Computed values

wurtzite GaN (space group P6<sub>3</sub>mc), vacancy–beryllium complex (V<sub>N</sub>–Be<sub>Ga</sub>), charge +2, atom: Ga with 3 N at 1.86 to 1.87 Å, 2.3 Å from the defect / DFT (r2SCAN) / QTAIM atomic charge of Ga in the ground state: 1.49 e / defect-induced change in the Bader charge on gallium: -0.12 e